DFT results

BaO6PbSn2 in P4/mmm, tetragonal | HSE06@PBE | theoretical band gap: 2.90 eV
Al2GaN2P in P21, monoclinic | vdW-DF-cx | theoretical band gap: 2.59 eV